Calculated properties

4H-silicon carbide, complex formed by a substitutional vanadium impurity at the Si site and interstitial H, 4H structure, net charge +2, C3v-symmetric geometry by HSE06 at r²SCAN's lattice (remark: further local modes may be missing) -> bond length r(H–C) in the defect centre 1.089 Å